Q: What does r²SCAN+rVV10 give for an Al atom (in C6H19AlHfN3O2; bonded to 2 O, and to 2 O of the surface) of the adsorbed product of the step Al-O-H* + Hf(NMe2)4 → Al-O-Hf(NMe2)3* + HNMe2 (earlier: AlMe3 monomer binds at O-H and loses Me as CH4, then H2O replaces the grafted group's Me with OH, releasing CH4 (twice)) on α-cristobalite SiO₂ (101) with silanol number αOH = 4.9 nm⁻² (single silanols) (areal coverage of 0.61 per square nanometer) (remark: the product may have lower forms)?
A: The d_min(Al–O) is 1.71 Å, the max. Al-O bond distance is 1.73 Å, the minimum adsorbate–substrate bond length d(Al–O) is 1.72 Å, the maximum Al–O bond distance to the substrate is 1.92 Å and the height above the topmost non-hydrogen atom of the adsorbate-free surface is 0.8 Å.

Q: What does r²SCAN ΔSCF give for a Zr atom (bonded to 6 O at 2.03 to 2.42 Å and 1 N at 2.32 Å; 2.5 Å into the amorphous ZrO2 from the electrode's outer plane) in a stack of amorphous ZrO2 between TiN(001) electrodes (remark: atoms' shifts narrowly missed their lab check; one small model of the interface; the stack has a lower, rebuilt form; a final state screened by an electron from the metal, up to 1 eV under the poorly screened one; the oxide's binding energies are probably too high)?
A: The ΔEB(Zr 3d) relative to ZrF₄ vapor (solid referred to the Fermi level, vapor to the vacuum level) is -9.07 eV.

Q: What does r²SCAN+rVV10 give for ZrO₂ in the polar orthorhombic phase (space group Pca2_1, No. 29) with uncompensated V_O on 3.12% of O sites ((001) thin film biaxially strained by -2%, Zr₃₂O₆₂ simulation cell)?
A: The density ρ is 6.171 g cm⁻³ and the effective polar phonon wavenumber is 329 cm-1.

Task: estimate the r2SCAN result for an O atom (bonded to 2 In and 1 Zn; 3.93 Å from the defect) at an O vacancy holding one H (charge -1; as H on metal; the missing O was bonded to 2 In and 1 Zn; nearest metals In at 2.0 Å, In at 2.1 Å, Zn at 2.7 Å, Zn at 3.5 Å and In at 3.6 Å) in underdense amorphous InGaZnO₄ of density 5.53 g/cm³ (remark: such values missed their lab check; a learned potential made the glass; it may ionize in a larger cell; metals trap two of the electrons, and in HSE06 such forms are almost never as stable as charge +1).
Answer: ¹⁷O quadrupolar coupling constant C_Q 4.76 MHz and quadrupolar asymmetry 0.51

Q: What does rev-vdW-DF2//r²SCAN+rVV10 give for AlN(10-10) with one OH on each top Al and one H on each top N, with adsorbed HfCl₄ (undissociated, 1.08 molecules/nm²) (remark: not checked against measurements; the surface is metastable, as it has a lower form)?
A: The adsorbate binding energy Eb (more negative = stronger binding) is -2.06 eV.

Q: What does DD-r²SCAN + one-dimensional multiphonon theory with HSE06 coupling give for Ag on Hf's site in monoclinic HfO2 (space group P21/c) (net spin 1 μB at charge +2 and 0 μB at charge +1, in a metastable form at charge +1) (remark: the host also self-traps holes; from an extrapolated curve; such values missed their lab check badly, and real capture can be far faster)?
A: The direct non-radiative multiphonon capture cross-section for holes at 300 K, defect initially in charge state +1 is 1.3e-18 cm².

Task: estimate the r2SCAN result for wurtzite-structure GaN with 8.33% of its cation sites occupied by Y ((0001)-oriented film at +2% biaxial strain, single Ga₄₄Y₄N₄₈ special quasirandom structure) (remark: the same calculation in r2SCAN+rVV10 missed its lab check).
Answer: ordinary component of the high-frequency dielectric tensor, E ⊥ c 5.74 and optical dielectric constant along the c-axis 5.75

Q: What does ωB97M-V//PBE0-D3(BJ) give for gaseous Cu(iPr-fmd)2 (iPr-fmd: N,N'-diisopropylformamidinato)?
A: The ground-state spin multiplicity (2S+1) is 2.

Q: What does HISS give for substitutional As at a Si dangling-bond site back-bonded to three N atoms near the SiO₂/Si₃N₄ interface (2.0 angstroms inside the Si₃N₄ (amorphous) from interface 1) (remark: one site in one model; not checked against measurements)?
A: The passivation reaction energy (negative if exothermic) exchanging atoms with grey As and Si (Fermi level at mid-gap of amorphous Si3N4) is 0.86 eV.

Task: estimate the HSE06 (relaxed in HSE06) result for a water molecule taken up intact or as two OH groups by an amorphous oxide of indium, gallium and zinc in the atomic ratio 1:2:1 (at a site beside a void where it rests at charge 0 as two hydroxyls, with O bonded to Ga at 1.94 Å, Zn at 2.23 Å, In at 2.29 Å, and O bonded to Ga at 2.10 Å, Ga at 2.13 Å, Zn at 2.44 Å) (remark: a learned potential made the glass; not checked against measurements, and a related check on crystals missed; one site in one model).
Answer: reaction energy for dissociation of the molecule into two hydroxyls -0.04 eV

Q: What does r2SCAN give for Si on Ge's site next to interstitial F in diamond-cubic Ge (space group Fd-3m) (at the measured lattice, charge -1, atom: F with 1 Si at 1.79 Å, part of the defect)?
A: The net Bader charge on F in the ground state is -0.93 e.

Q: What does r²SCAN+rVV10 give for a rearranged form of fluorinated rutile TiO2(110), with terminal F and bridging F, after replacing 0.9 O per nm² by 2 F each (1.15 nm² cell) (remark: sensitive to the slab's thickness)?
A: The ⟨q_Bader⟩ before modification, surface Ti sites taking up 1 added F is 2.37 e, the ⟨q_Bader⟩ after modification, surface Ti coordinated by 1 added F is 2.37 e, the average initial length of the Ti–O back bonds left unbroken by the modification, for surface Ti atoms that bond to 1 added F is 1.939 Å and the average length of the unbroken Ti–O back bonds after surface modification, for surface Ti atoms with 1 added F attached is 1.927 Å.

Task: estimate the rev-vdW-DF2//r²SCAN+rVV10 result for the reaction Cl(g) → Cl(surface) on clean Ru(0001) surface after uptake of 15.9 Cl atoms/nm² (0.76 nm² supercell) (remark: r2SCAN+rVV10 missed its lab check; a rebuilt layer, which a real surface needn't reach).
Answer: ΔEr averaged over coverage from 0 to this value -2.82 eV

Task: estimate the RPBE//rev-vdW-DF2 result for CH₃C(CH)CH₂* + O* -> CH₃C(CH)CH* + OH* on Mo (110).
Answer: energy barrier measured from the isolated adsorbed reactants 1.33 eV

Task: estimate the r²SCAN-D4//PBE0-D3(BJ) result for the gas-phase reaction La(OEt)3 + H2O → La(OH)(OEt)2 + EtOH (remark: not checked against measurements; the saddle lies below the separated products; the reactants first form a complex; the barrier from the reactants' complex may be much higher).
Answer: apparent enthalpy barrier of the single step at 298 K, relative to infinitely separated reactants -65.8 kJ mol⁻¹

Task: estimate the ωB97X-D3(BJ) result for gaseous PdCl2(PMe3)⁻ (doublet, anion of: dichloro(trimethylphosphine)palladium).
Answer: Hirshfeld ρ_spin(PMe3) 0.15

Task: estimate the ωB97M-V/SMD//B3LYP-D4 result for Ge-Ge bond cleavage in GeH₂(OH)-GeH₃ (a cluster model of germanium) by OH⁻ in aqueous solution (plus 3 explicit H2O, etchant conc. 1 M, proceeding associatively) (remark: this method missed its lab check).
Answer: Eel(reactant complex) − Eel(separated reactants) -43.9 kJ mol⁻¹, TS1 electronic energy relative to infinitely separated reactants (Ge-O bond forming, H transferring) -17.2 kJ mol⁻¹, Eel(INT1, adduct) − Eel(separated reactants) -38.3 kJ mol⁻¹, ΔE‡_elec (separated reactants → TS2, Ge–Ge bond rupture) 0.5 kJ mol⁻¹, electronic energy of IM2 (bond cleaved, new group attached to the centre) with respect to the isolated reactants -17.5 kJ mol⁻¹ and electronic energy of the hydrogen-transfer transition state (TS3) referenced to the infinitely separated reactants 33.0 kJ mol⁻¹

Task: estimate the scalar-relativistic LDA result for the Li + Sr system (two neutral atoms in free space) (lowest-energy electronic solution found, vs. two non-interacting atoms) (remark: not checked against measurements).
Answer: potential energy of interaction with the atoms 0.1 Å apart 7936.5 eV, potential energy of interaction with the atoms 0.125 Å apart 5500.5 eV, potential energy of interaction with the atoms 0.15 Å apart 3981.9 eV, potential energy of interaction with the atoms 0.2 Å apart 2296.3 eV, potential energy of interaction with the atoms 0.25 Å apart 1468.3 eV and potential energy of interaction with the atoms 0.3 Å apart 1013.3 eV

Q: What does ωB97M-V//ωB97X-D3(BJ) give for the gas-phase dissociative electron attachment e⁻ + ZnMe(NCO) → Zn(NCO)⁻ + CH3 (remark: not checked against measurements)?
A: The thermodynamic threshold (T = 0 K) is 1.10 eV.

Q: What does HSE06+rVV10 on r²SCAN+rVV10 geometries give for one Y atom on free-standing graphene with a divacancy (remark: not checked against measurements; leaving the opening costs more)?
A: The through-sheet diffusion barrier from where the atom lands is 2.43 eV.

Task: estimate the optB88-vdW//rev-vdW-DF2 result for the elementary step CH₂NH* → CH₂N* + H* on the Si-terminated (011) surface of PtSi (axes b < a < c) (remark: the same calculation in rev-vdW-DF2 missed its lab check).
Answer: reaction barrier measured from the adsorbed reactant 1.48 eV and apparent activation energy relative to the gas-phase reactant -0.51 eV

Task: estimate the transition-state theory on r²SCAN+rVV10 result for the reaction [C2H5O]* + HfCl4 → Cl* + [C2H5O]HfCl3 at a full inhibitor layer of ethanol (bound by EtOH → C2H5O* + H*; 5.1 per nm²) on bare C54-TiSi2(001) (1.57 nm² cell, gas at 10 Pa) (remark: not checked against measurements; the slab has a lower form; with estimated vibrations).
Answer: base-10 logarithm of the per-site net rate in s⁻¹ at 150 °C, assuming no competing reactions -5.2, base-10 logarithm of the per-site net rate in s⁻¹ at 250 °C, assuming no competing reactions -4.4 and base-10 logarithm of the per-site net rate in s⁻¹ at 350 °C, assuming no competing reactions -3.7

Q: What does LAK ΔSCF on r²SCAN geometries give for an O atom (neighbours Zn at 1.95 Å (which has 3 O), In at 2.06 Å (4 O), In at 2.12 Å (5 O); 2.58 Å from the defect) at interstitial H (charge -1; as H on metal; nearest metals Zn at 1.6 Å, In at 2.1 Å, In at 2.3 Å, Zn at 2.6 Å and Zn at 3.1 Å) in amorphous In-Zn oxide (In:Zn = 1:1) (remark: not checked against measurements; a learned potential made the glass; usually not the lowest form at this charge; includes a lasting rearrangement of the glass; without the cell's charged background, about 0.2 eV higher per unit of positive charge)?
A: The O 1s core-level shift (CLS) from the mean O binding energy in the pristine film is -0.34 eV.

Task: estimate the r2SCAN result for vacancy-mediated migration of aluminum in hexagonal Ti₃SiC₂ (space group P6₃/mmc) (occupying the Si lattice site, associated with a missing Si atom) (remark: this method missed its lab check).
Answer: Q at fixed vacancy concentration 1.06 eV

Task: estimate the PBEsol on HSE06 geometries result for a defect pair of nitrogen in an interstitial position and carbon at a substitutional site in Si (charge 0, spin 1/2, about C1 symmetry, nucleus: Si with 4 Si at 2.36 to 2.45 Å, 3.37 Å from the atom with the most spin).
Answer: N↑ − N↓ in the atom's Voronoi cell 0.040 electrons

Q: What does HSE06 (partly with r²SCAN force constants) + T-matrix and Boltzmann transport give for tin at the gallium position in GaP (+1 charge state, 1 × 10²⁰ defects per cm³, excluding phonon scattering by free carriers) (remark: the same calculation in r2SCAN missed its lab check on dopants that give free carriers; the defect's scattering is probably a little low)?
A: The average defect scattering rate of 0.5 THz phonons from the force-constant difference alone is 0.00044 ns⁻¹, the average defect scattering rate of 1 THz phonons from the force-constant difference alone is 0.0092 ns⁻¹, the average defect scattering rate of 1.5 THz phonons from the force-constant difference alone is 0.063 ns⁻¹, the average defect scattering rate of 2 THz phonons from the force-constant difference alone is 0.29 ns⁻¹ and the average defect scattering rate of 3 THz phonons from the force-constant difference alone is 6.7 ns⁻¹.

Task: estimate the r2SCAN result for fcc Cu(111) roughened by a compact island of about half a monolayer of its own atoms (89 Å² surface cell) (remark: not checked against measurements).
Answer: fraction of reflected electrons with conserved in-plane wavevector 0.34 and electron band-switching probability on reflection 0.00

Task: estimate the LDA result for ZnO (wurtzite) ((0001)-oriented film, ε = -1% (biaxial), monodomain) (remark: not checked against measurements).
Answer: elastic constant C11 222 GPa, elastic constant C12 143 GPa, elastic constant C13 130 GPa, elastic constant C33 261 GPa and elastic constant C44 36 GPa

Q: What does PBEsol ΔSCF on HSE06 geometries give for an N atom (bonded to 1 H at 1.01 Å and 2 Si at 1.73 to 1.75 Å; bonded to the added H; 0.7 Å into the 4H-SiC from the interface) at a Si vacancy with added 4 H (charge 0; 1.9 Å into the 4H-SiC from the interface) in a stack of SiO₂/4H-SiC(11-20) system with nitrogen incorporation (remark: atoms' shifts narrowly missed their lab check; one small model of the interface)?
A: The N 1s binding energy relative to the 4H-SiC valence band maximum, calibrated to one measured line is 397.24 eV.

Task: estimate the r2SCAN result for an In atom (bonded to 5 O; 2.76 Å from the defect) at an O vacancy holding two H (charge +2; as one H on metal and a hydroxyl; the missing O was bonded to 4 In; nearest metals In at 2.0 Å, In at 2.3 Å, In at 2.4 Å, In at 3.0 Å and In at 3.7 Å) in glassy In₂O₃ (remark: such values missed their lab check, which had only other elements; a learned potential made the glass).
Answer: ¹¹⁵In quadrupole coupling C_Q (eQV_zz/h) -315 MHz and quadrupolar asymmetry 0.61

Q: What does r²SCAN ΔSCF on r²SCAN+rVV10 geometries give for an N atom (in C8H25MoN4; bonded to 2 C and Mo; accepting an H bond from O) of reacted Mo(NMe2)4 (turned into C8H25MoN4 (with H from the slab, on O)) on amorphous Al₂O₃ surface with OH at an areal density of 7.2 nm⁻² (areal coverage of 0.90 per square nanometer) (remark: its lab check passed, but had no case like this; one small patch, and a learned potential made the glass; the surface is metastable, as it has a lower form; other products may be lower)?
A: The N 1s core-level binding energy (CLBE, from the surface's pre-adsorption vacuum level, aligned to one measured peak) is 403.51 eV.

Q: What does PBEsol on r²SCAN geometries give for an excess Hf atom in non-crystalline WN (initial guess: largest voids, structure relaxed, mean across sites) (remark: not checked against measurements; a learned potential made the glass; the glass settled further at some sites)?
A: The incorporation energy with respect to bulk Hf is -2.49 eV.